r2SCAN+D3(BJ) gives Pt_i^0 in TiPt4Se10 [P-3m1, #164] (calculated in a cell of 45 atoms) a greatest distance moved by any host atom of 0.231 angstrom.
r2SCAN+rVV10 gives S_i^0 in Ti3InS6 [P-3m1, #164] (calculated in a cell of 30 atoms) a greatest distance moved by any host atom of 2.329 angstrom.
r²SCAN gives N_i^0 in Sr5Pd2Ag [Fmmm, #69] (calculated in a cell of 32 atoms) a greatest distance moved by any host atom of 0.263 angstrom.
r²SCAN predicts that V_Ba^0 (site 1 of 3) in Ba7Au2In2 [C2/m, #12] (calculated in a cell of 33 atoms) has a greatest distance moved by any host atom of 0.683 angstrom.
r²SCAN predicts that Y_i^0 in YIrZn [P31m, #157] (calculated in a cell of 27 atoms) (remark: doubtful: a label or description may not fit the structure that was computed) has a greatest distance moved by any host atom of 2.483 angstrom.
r²SCAN gives Ru_i^0 in Sr3Zr2RuO9 [P4/mmm, #123] (calculated in a cell of 30 atoms) a greatest distance moved by any host atom of 0.597 angstrom.
r²SCAN gives H_i^0 in K3Cu2O4 [Cmcm, #63] (calculated in a cell of 36 atoms) a greatest distance moved by any host atom of 1.266 angstrom.
r²SCAN gives He_i^0 in Ta4NbMo3 [Pmmm, #47] (calculated in a cell of 32 atoms) a greatest distance moved by any host atom of 0.150 angstrom.
r²SCAN gives F_i^0 in GaAl3As3Sb [Pmm2, #25] (calculated in a cell of 32 atoms) a greatest distance moved by any host atom of 0.407 angstrom.
r²SCAN gives a neutral Cu interstitial in Ba2Sr2Cu [P4/mmm] (30-atom cell) a greatest distance moved by any host atom of 0.086 angstrom.
r²SCAN predicts that N_i^0 in Ti2NbAl9 [Immm, #71] (calculated in a cell of 36 atoms) has a greatest distance moved by any host atom of 0.089 angstrom.
r²SCAN predicts that Te_i^0 in Pb4Se3Te [I4/mmm, #139] (calculated in a cell of 32 atoms) has a greatest distance moved by any host atom of 1.410 angstrom.
PBEsol gives a neutral Cu interstitial in Rb4Fe2S5 [P-1] (44-atom cell) (remark: not the ground state; doubtful) a greatest distance moved by any host atom of 0.772 angstrom.
r²SCAN predicts that Rb_i^0 in Rb3PtO4 [I4/mmm, #139] (calculated in a cell of 32 atoms) has a greatest distance moved by any host atom of 1.385 angstrom.
r²SCAN gives Sr_i^0 in Sr2PtAl [R3m, #160] (calculated in a cell of 28 atoms) a greatest distance moved by any host atom of 0.735 angstrom.
r²SCAN gives Sb_i^0 in Nb2AlSb3 [P-4m2, #115] (calculated in a cell of 24 atoms) a greatest distance moved by any host atom of 0.671 angstrom.
r²SCAN gives F_i^0 in α-BiSeO3Cl (calculated in a cell of 24 atoms) a greatest distance moved by any host atom of 0.522 angstrom.
r²SCAN predicts that N_i^0 in TiNbMo2Al12 [I4/mmm, #139] (calculated in a cell of 32 atoms) has a greatest distance moved by any host atom of 0.078 angstrom.
r²SCAN gives H_i^0 in Ag2TeS [Cmc21, #36] (calculated in a cell of 32 atoms) a greatest distance moved by any host atom of 1.095 angstrom.
r²SCAN gives Pd_i^0 in CaLaPd5As2 [P4/mmm, #123] (calculated in a cell of 36 atoms) a greatest distance moved by any host atom of 0.783 angstrom.
r²SCAN predicts that I_i^0 in RbFeO6I [P312, #149] (calculated in a cell of 27 atoms) has a greatest distance moved by any host atom of 0.433 angstrom.
r²SCAN gives a neutral Y interstitial in Y6NiIn2 [P-62m] (27-atom cell) a greatest distance moved by any host atom of 2.799 angstrom.
r²SCAN predicts that Ta_i^0 in Ta2CSi [P63/mmc, #194] (calculated in a cell of 32 atoms) has a greatest distance moved by any host atom of 1.912 angstrom.
r²SCAN gives Mg_i^0 in KMgAuSe2 [P2/c, #13] (calculated in a cell of 30 atoms) a greatest distance moved by any host atom of 2.932 angstrom.